DFT results

LDA gives ZrO2:Ce (Pca2₁, Ce on 6.25% of cation sites) (biaxially strained (+1%) (111) film, one Zr30Ce2O64 special quasi-random supercell, monodomain state, direction 1 the long axis and direction 3 the polar axis, with P measured from fluorite) (remark: not checked against measurements) an elastic constant C44 of 81 GPa, an elastic constant C55 of 80 GPa and an elastic constant C66 of 116 GPa.
harmonic transition-state theory on optB88-vdW//rev-vdW-DF2 predicts that dissociation of adsorbed CH3CHCH into adsorbed CH3CCH and an adsorbed H atom on Si-terminated IrSi(011) (axes b < a < c) (remark: the same calculation in rev-vdW-DF2 missed its lab check on barriers) has a log10 of the forward rate coefficient in s⁻¹ at 200 °C of 3.2, a log10 of the forward rate coefficient in s⁻¹ at 300 °C of 4.9, a log10 of the forward rate coefficient in s⁻¹ at 400 °C of 6.2 and a common logarithm of the rate constant of the back reaction in s⁻¹ per site, at 300 °C and unit coverages of 5.4.
r²SCAN-D4//ωB97X-D3(BJ) predicts that cleavage of the YBr–Br bond in gas-phase YBr2 (remark: not checked against measurements) has a bond dissociation energy D_0 of 4.79 eV.
rev-vdW-DF2 predicts that 3-hexyne adsorbed on Mo(110), with half a layer of O in threefold hollows (2×1) (molecular adsorbate, areal density 0.89 nm⁻²) (remark: a bond of the surface opens) has a shortest bond length between an C atom of the adsorbate and an Mo atom of the surface of 2.17 Å.
harmonic transition-state theory on rev-vdW-DF2 gives the reaction Zr(CH3)* → Zr* + CH3* on Si-terminated ZrSi2(021) (axes c < a < b) (remark: this method missed its lab check on barriers; an earlier saddle may be higher) a log10 of the forward rate coefficient in s⁻¹ at 200 °C of 9.0, a log10 of the forward rate coefficient in s⁻¹ at 300 °C of 9.4, a log10 of the forward rate coefficient in s⁻¹ at 400 °C of 9.7 and a common logarithm of the rate constant of the back reaction in s⁻¹ per site, at 300 °C and unit coverages of 7.2.
r²SCAN-D4//ωB97X-D3(BJ) predicts that the gas-phase reaction Al(CH3)3 + Si(OH)(OSiH3)3 → Al(OSi(OSiH3)3)(CH3)2 + CH4 (second reactant: a molecular model of a lone silanol; surface modeled: silica) (remark: not checked against measurements; the new group bends back onto the metal, which a surface may not allow) has a reaction enthalpy ΔHr (298 K) of -186.2 kJ/mol.
optB88-vdW//rev-vdW-DF2 gives Al/Rh-terminated RhAl(110) with adsorbed CH3NH2 (remark: the same calculation in rev-vdW-DF2 missed its lab check on binding energies) a ΔG of adsorption at 200 °C and a pressure of 10 Pa, harmonic adsorbate model of 0.13 eV, a ΔG of adsorption at 300 °C and a pressure of 10 Pa, harmonic adsorbate model of 0.38 eV and a ΔG of adsorption at 400 °C and a pressure of 10 Pa, harmonic adsorbate model of 0.62 eV.
r²SCAN gives an O atom (bonded to 2 In and 1 Zn; to 3 In and 1 Zn without the defect; 3.43 Å from the defect) at interstitial H (charge -1; as a hydroxyl; nearest metals Ga at 2.4 Å, In at 2.5 Å, In at 2.6 Å, Zn at 2.7 Å and In at 3.0 Å) in a-InGaZnO (In:Ga:Zn = 2:1:1) (remark: not checked against measurements; a learned potential made the glass; it may ionize in a larger cell; metals trap two of the electrons, and in HSE06 such forms are almost never as stable as charge +1; without the cell's charged background, about 0.2 eV higher per unit of positive charge; with the core hole its sign may differ) an initial-state O 1s binding energy relative to the average for oxygen in the defect-free film of -0.36 eV and an O 1s BE shift (initial state only, same atom, defective minus pristine) of -0.30 eV.
transition-state theory with Eckart tunneling on r²SCAN-D4//ωB97X-D3(BJ) predicts that the gas-phase silylation Ni(CH2CHCH2)Cp + SiH2Cl2 → Ni(SiHCl2)Cp + CH3CHCH2 (remark: not checked against measurements; part of the path wasn't followed, so the barrier may be higher) has a common logarithm of the high-pressure limiting rate coefficient in cm³ molecule⁻¹ s⁻¹ at 100 °C of -19.9, a common logarithm of the high-pressure limiting rate coefficient in cm³ molecule⁻¹ s⁻¹ at 200 °C of -18.8, a common logarithm of the high-pressure limiting rate coefficient in cm³ molecule⁻¹ s⁻¹ at 300 °C of -18.1 and a common logarithm of the high-pressure limiting rate coefficient in cm³ molecule⁻¹ s⁻¹ at 400 °C of -17.6.
r²SCAN with half a core hole predicts that an O atom (neighbours Ga at 1.84 Å (which has 4 O), Zn at 1.96 Å (4 O), In at 2.16 Å (6 O)) in a-InGaZnO (In:Ga:Zn = 3:1:2) (defect-free quenched model 1 in its rearranged, lower-energy state, convolved with a 1 eV broadening function, energy axis calibrated on the observed ZnO peak) (remark: not checked against measurements; a learned potential made the glass) has an O K-edge XANES peak height (absolute cross section, peak 1 of 3) of 0.68 Mb, an absolute height of the 2nd of 3 peaks in the oxygen K-edge absorption spectrum of 1.19 Mb and a σ_peak (O K-edge XAS, peak 3 of 3) of 0.44 Mb.
r²SCAN gives Ni at the bcc W Σ9 (114)[1-10] symmetric tilt GB (solute at its minimum-energy site, area per solute 0.85 nm²) a minimum Ni-W distance from the solute of 2.47 Å, a q_Bader of the Ni solute of -0.69 e and a volume of the Voronoi polyhedron around the Ni solute of 14.4 Å^3.
PBEsol on rescaled r²SCAN geometries gives interstitial hydrogen (H_i) diffusion in cubic CNb (space group Fm-3m) (remark: not checked against measurements; the barrier differs much at the rougher settings that chose the path) an Em (3D diffusion, without ZPE) of 0.32 eV and a ZPE-corrected 3D migration barrier (ZPE from r2SCAN) of 0.19 eV.